Computed values

Formula  Space group  System  Theory  Remark  Eb,n (classical, CC diagram, q = -1 before capture) [eV]  Electron capture barrier from Marcus theory (initial charge state -1) [eV]
monoclinic HfO2  P21/c  C on O's site next to Si on Hf's site, on the O site with 4 Hf neighbours at a mean 2.20 Å, net spin 1 μB at charge -1 and 0 μB at charge -2  HISS  one charge is never the lowest (negative U); such barriers missed their lab check, and real ones can be far lower  0.40  0.39